Calculated properties

Task: estimate the Stillinger-Weber (force field) result for Hg5Se2Te3 [R3m].
Answer: bulk modulus B 46 GPa

Q: What does AM05 give for a PdNiSi₂(010) slab [#26] (17.8 Å thick film)?
A: The DOS within ~0.2 eV of EF is 0.416 states/eV per atom.